{"compound": "Cs2PbGe", "space_group": "P-42c", "method": "r2SCANh", "net magnetic moment [μB/atom]": 0.00}
{"compound": "RbInSn3Ge2", "space_group": "Cmc21", "system": "temperature: 300, bands: hse06, doping: 19", "method": "Boltzmann transport at a constant relaxation time (r2SCAN's bands fitted to HSE06's, with spin-orbit coupling)", "Seebeck coefficient with 10¹⁹ holes per cm³ at 300 K from the bands alone [μV/K]": 200, "conductivity mass with 10¹⁹ holes per cm³ at 300 K [mₑ]": 0.18, "complexity factor with 10¹⁹ holes per cm³ at 300 K": 3.9, "peak power factor with holes at 300 K for 10 fs [μW/(cm K²)]": 6.6, "peak power factor with holes at 300 K for 10 fs along the best axis [μW/(cm K²)]": 16.8, "ratio of the best axis's peak power factor with holes at 300 K to the worst axis's at that doping": 82.0}
{"compound": "Ba4Pd3Si16As4", "space_group": "P-43n, No. 218", "method": "r2SCAN", "volume [Å³/atom]": 21.1}
{"compound": "Cs3SrSiS4I", "space_group": "P21", "method": "r2SCAN", "formation energy [eV/atom]": -1.58}
{"compound": "Be6GeO8", "space_group": "P-42m", "system": "temperature: 300", "method": "Boltzmann equation in PET-MAD, on a structure that the potential relaxed and DFT didn't", "share of the lattice thermal conductivity that is tunnelling between modes at 300 K by the Boltzmann equation in a learned potential [%]": 0.81, "share of the heat-carrying phonons' scattering that is by four-phonon collisions at 300 K by the Boltzmann equation in a learned potential [%]": 1.9, "free path beyond which half of the heat is carried at 300 K by the Boltzmann equation in a learned potential [nm]": 107.2, "lattice thermal conductivity along a at 300 K by the Boltzmann equation in a learned potential [W/(m K)]": 70.80, "lattice thermal conductivity along b at 300 K by the Boltzmann equation in a learned potential [W/(m K)]": 70.80, "lattice thermal conductivity along c at 300 K by the Boltzmann equation in a learned potential [W/(m K)]": 51.71}
{"compound": "orthorhombic MoRuP", "method": "r2SCAN", "largest atomic moment [μB]": 0.49, "magnetisation [T]": 0.00, "size of the spin polarisation at Fermi level [%]": 0.00, "lead of parallel spins over the best other order [meV per magnetic atom]": -8}
{"compound": "NiSn2", "space_group": "Fm-3m, No. 225", "system": "(3 3 1) slab, spin polarization neglected", "method": "r2SCAN", "work function [eV]": 4.41}
{"compound": "Cu2Ta4O11", "space_group": "C2/c, No. 15", "method": "Boltzmann equation in r2SCAN+U", "share of the lattice thermal conductivity that is tunnelling between modes at 300 K by the Boltzmann equation in r2SCAN+U [%]": 48.00, "ratio of the best direction's lattice thermal conductivity to the worst's at 300 K by the Boltzmann equation in r2SCAN+U": 1.64, "lattice thermal conductivity in its worst direction at 300 K by the Boltzmann equation in r2SCAN+U [W/(m K)]": 1.23, "mean width of the phonons, as a share of their frequency, in r2SCAN+U at 300 K [%]": 7.0, "mean lattice thermal conductivity in r2SCAN+U at 300 K [W/(m K)]": 1.51}
{"compound": "VFeNi2B3", "space_group": "Pnma, No. 62", "method": "r2SCAN", "net magnetic moment [μB/atom]": 0.00}
{"compound": "Ag3AsSe4", "space_group": "I-42m, No. 121", "method": "r2SCAN", "formation energy [eV/atom]": -0.10}
{"compound": "VRuSi", "space_group": "P63/mmc, No. 194", "system": "(0001) slab", "method": "r2SCAN", "surface energy [J/m2]": 1.62}
{"compound": "MgAl2SiP4", "space_group": "I-4, No. 82", "system": "(1 0 0) slab", "method": "r2SCAN+rVV10", "surface energy [J/m2]": 1.38}
{"compound": "Sc3BSb", "space_group": "Pm-3m, No. 221", "system": "spin-orbit: if heavy", "method": "Eliashberg theory (on r2SCAN's linear response, with PBEsol's spin-orbit correction)", "superconducting temperature by isotropic Eliashberg theory in r2SCAN, with any correction for spin-orbit coupling [K]": 0.0, "superconducting temperature by anisotropic Eliashberg theory in r2SCAN, with any correction for spin-orbit coupling [K]": 0.0, "electron-phonon coupling λ": 0.26, "logarithmic mean energy of the phonons that couple [meV]": 22.1, "Sommerfeld coefficient γ in r2SCAN, with any correction for spin-orbit coupling [mJ/(mol K²)]": 7.80, "product of λ and the phonons' mean square energy in r2SCAN, with any correction for spin-orbit coupling [meV²]": 209}
{"compound": "Li2CrW2O8", "space_group": "P-1", "method": "r2SCAN+U", "volume [Å³/atom]": 10.5}
{"compound": "Ti2CoCu", "space_group": "Fm-3m, No. 225", "system": "transition: Curie", "method": "r2SCAN linear response", "mean-field Curie temperature by linear response [K]": 510, "Curie-Weiss temperature by linear response [K]": 510, "magnon bandwidth by linear response [meV]": 192}
{"compound": "Na4OI2", "space_group": "I4/mmm, No. 139", "method": "r2SCAN+rVV10", "shear modulus [GPa]": 15, "Young's modulus [GPa]": 39}
{"compound": "WMo2Sb4AsTe2", "space_group": "I4/mmm", "system": "(111) surface", "method": "r2SCAN+rVV10", "surface energy [J/m2]": 1.33}
{"compound": "Zn3BeS4", "space_group": "Pmn21", "method": "HSE06", "calculated band gap [eV]": 4.04}
{"compound": "Y5Th3B20", "space_group": "P1, No. 1", "method": "r2SCAN", "mean linear thermal expansion at 300 K in the full quasi-harmonic approximation by r2SCAN [10⁻⁶/K]": 6.0, "share of the positive part of the expansion at 300 K that modes with a negative Grüneisen parameter cancel, by r2SCAN [%]": 0.00, "thermal pressure coefficient from 300 to 1000 K by r2SCAN [MPa/K]": 3.03}
{"compound": "Fe9Ga2Ge3Te8", "space_group": "P-6m2, No. 187", "method": "r2SCAN, from the Fermi surface", "mean plasma frequency [eV]": 2.57}
{"compound": "Sc4NbOs4Rh", "space_group": "P4/m, No. 83", "method": "r2SCAN", "mean ε2 of the transitions between bands from 800 to 2500 nm": 12.1, "mean absorption of a small sphere in water from 700 to 1350 nm [μm² per μm³]": 7.1, "mean absorption of a small sphere in water from 400 to 700 nm [μm² per μm³]": 9.5}
{"compound": "KMoF7", "space_group": "R3, No. 146", "system": "(3-2-12) slab", "method": "r2SCAN+rVV10", "surface energy [J/m2]": 0.30}
{"compound": "LaAcAl2O6", "space_group": "Fm-3m, No. 225", "method": "r2SCAN", "shear modulus [GPa]": 139, "Young's modulus [GPa]": 341}
{"compound": "BaTiNb2N4", "space_group": "P4/nmm, No. 129", "system": "spin-orbit: if heavy", "method": "isotropic Eliashberg theory in r2SCAN", "superconducting temperature by isotropic Eliashberg theory [K]": 3.5}